AlFeMo(1 0 0) [I4mm, #107], t_film = 4.2 Å / MACE-MPA-0 (machine-learned potential) / γ_surf 2.48 J/m2
RhPb2 [I4/mcm], (101) surface, 8.8 Å film / PBEsol / γ_surf 0.70 J/m2